DFT results

ScCo4In (space group F-43m) by r2SCAN meta-GGA => ε$_{2}$^inter(3 eV) 13, ε$_{2}$^inter(5 eV) 7.6